DFT results

Task: estimate the optB88-vdW//rev-vdW-DF2 result for CCCC* on Ru(10-11) (remark: the same calculation in rev-vdW-DF2 missed its lab check).
Answer: formation energy relative to CH4(g) and H2(g) 5.53 eV

Task: estimate the r2SCAN+rVV10//rev-vdW-DF2 result for CH3CC on Si-terminated Mo5Si3(110) (remark: the same calculation in rev-vdW-DF2 missed its lab check).
Answer: formation energy relative to CH4(g) and H2(g) 3.43 eV

Q: What does rev-vdW-DF2 give for C(ads) as an atomic adsorbate on Al-terminated Al3Ta(110) (remark: this method missed its lab check)?
A: The formation energy relative to CH4(g) and H2(g) is 2.57 eV.

Q: What does r2SCAN+rVV10//rev-vdW-DF2 give for atomic C adsorbed on Rh(211) precovered with 19.7 O per nm² (1.07 nm² cell) (remark: the same calculation in rev-vdW-DF2 missed its lab check on clean surfaces; the surface itself rearranges; the layer rearranges into a higher form than its reference, and a lower one may exist; an adsorbed state may be short-lived; may include a further rebuilding of the surface; the slab's lower magnetic state isn't used)?
A: The formation energy relative to CH4(g) and H2(g) is 2.61 eV and the change in E_ads with respect to the pristine surface (positive = less strongly bound) is 1.68 eV.

Q: What does HISS give for O-site F in amorphous In-Zn mixed oxide ([In]:[Zn] = 1:3) (O site originally coordinated by three Zn (1.97, 1.99, 2.06 Å) and one In (2.22 Å), EF at the CBM, referenced to ½F2 and ½O2) (remark: a learned potential made the glass; not checked against measurements; one site in one model)?
A: The energy of formation for charge state +1 is -0.72 eV and the energy of formation for charge state -1 is 2.51 eV.

Q: What does DD-PBE0 give for interstitial O in amorphous In-Ga-Zn oxide (In:Ga:Zn = 3:1:2) (at a site where it rests at charge 0 as a peroxide ion, with O bonded to Ga at 1.89 Å, In at 2.25 Å, and O bonded to In at 2.29 Å, In at 2.31 Å, Fermi level at the conduction band minimum, against ½O2) (remark: a learned potential made the glass; not checked against measurements, and a related check on crystals missed; a single hole may be bound too weakly; one site in one model; a lower form of another sort isn't counted)?
A: The energy of formation for charge state -1 is 0.58 eV.

Q: What does optB88-vdW//rev-vdW-DF2 give for Mo(PF2) adsorbed on Mo(110) (remark: the same calculation in rev-vdW-DF2 missed its lab check; some starts fell apart, so it may be short-lived)?
A: The ΔEf [Mo(s), HF(g), PH3(g), H2(g) reference] is -1.59 eV.

Task: estimate the DFT (r2SCAN) result for self-trapped holes (peroxide, charge state +2) in amorphous In-Ga-O (In:Ga = 3:1) (averaged over sites at the valence band maximum, Fermi level at the CBM, relative to the defect-free film) (remark: a learned potential made the glass; not checked against measurements, and a related check on crystals missed).
Answer: energy of formation for charge state +2 2.13 eV

Task: estimate the hybrid DFT (HSE06) result for interstitial H in amorphous InGaZnO4 (cooled at 3 K/ps) (mean over 3 sites with 1 In + 2 Zn around the site, Fermi level at the conduction band minimum, against ½H2) (remark: a learned potential made the glass; not checked against measurements).
Answer: formation energy in charge state -1 (hydride configurations only for charge -1) 1.35 eV

Q: What does RPBE on r2SCAN geometries give for a neutral single vacancy (V_Ir) in Ir (Fm-3m) (remark: not checked against measurements)?
A: The formation energy is 1.48 eV.

Task: estimate the optB88-vdW//rev-vdW-DF2 result for CHCHCHCHC adsorbed on the Si-terminated C54 TiSi2(111) surface (remark: the same calculation in rev-vdW-DF2 missed its lab check; the surface itself rearranges).
Answer: formation energy relative to CH4(g) and H2(g) 5.46 eV

Q: What does rev-vdW-DF2 give for Mo(NH)(OH) adsorbed on Mo/N-terminated β-Mo2N(001) (remark: this method missed its lab check)?
A: The ΔEf [Mo(s), NH3(g), H2O(g), H2(g) reference] is -1.28 eV.